Computed values

Within r2SCAN, orthorhombic vanadium monoboride (No. 62) is found to have a length of lattice vector a of 5.648 Å, a unit-cell parameter b of 2.966 Å, a length of lattice vector c of 4.295 Å, a theoretical density of 5.700 g/cm^3, an average nearest-neighbour interatomic distance of 2.006 Å and an average bond length from V to its 7 closest atoms of 2.246 Å. As measured, VB (Cmcm) has a density of 5.6 g/cm³ (specific gravity).

Ni substituting for Ti in half-Heusler TiPtGe (F-43m) (1 in 8) was studied in PBEsol (remark: doubtful: the moment doesn't fit the electron count, so bands are partly filled on this k-mesh), where its net spin magnetization integrated over the cell equals 1.597 μ_B and its largest atomic spin magnetic moment equals 0.819 μ_B.

Within r2SCAN, antimony incorporated on the sulfur sublattice (site 3 of 7) in a sheet of W5S7Se3 (sublattice concentration 1/14) is found to have an ionisation energy of 5.53 eV.

A (10-10) film of Nb2Co3Sn (about 9 Å thick (on the ordered crystal's own axes), with Rh for the outermost Co) was studied in HSE06, where its mean density of states in a window of roughly ±0.2 eV centred on EF equals 0.643 states/eV per atom.

A neutral tungsten monovacancy (next to 6 Ta and 2 W) in cubic Ta3W5 (No. 229) (supercell of 32 atoms, under tungsten-rich conditions) was studied in PBEsol, where its E_form equals 3.78 eV.

Within rVV10, iron incorporated on the ruthenium sublattice (site 4 of 4) in hexagonal Ru7Ir3 (No. 187) (dopant: Fe, 14.3%) is found to have a mean density of states in a window of roughly ±0.4 eV centred on EF of 0.980 states/eV per atom, a degree of spin polarisation around EF of 0.82 %, a net spin magnetization integrated over the cell of 1.941 μ_B and a largest atomic spin magnetic moment of 2.186 μ_B.

Within PBEsol, Ga substituting for Mn in KMnF3 (I4/mcm) (1 in 8) is found to have a calculated largest energy gap near the Fermi level of 1.223 eV and a calculated gap between the highest occupied and lowest unoccupied levels of 0.539 eV.

Within HSE06, NaSr2LaS4 (P2/m) is found to have a calculated largest energy gap near the Fermi level of 2.605 eV and a calculated gap between the highest occupied and lowest unoccupied levels of 2.605 eV.

A nanosheet of monoclinic W2S3Se (No. 7) (1 ML) was studied in rVV10 (remark: doubtful), where its ionisation energy equals 5.46 eV.

Within HSE06, cubic LiTaCoAl (No. 216) is found to have a calculated smallest valence-to-conduction band gap at the same k-point of 1.889 eV and a hole conductivity effective mass (directional harmonic mean) of 0.423 m₀.

Within HSE06, a neutral tungsten-on-titanium antisite defect in rhombohedral TiW2Mo4Al (No. 166) (32-atom supercell) is found to have a mean density of states in a window of roughly ±0.4 eV centred on EF of 0.615 states/eV per atom.

Within LDA, the (100) surface of CuMnBiSe3 (P21/m) (15.1 Å film) (remark: not the ground state; doubtful: it includes the strain energy of another functional's geometry) is found to have a surface formation energy of 0.30 J m-2.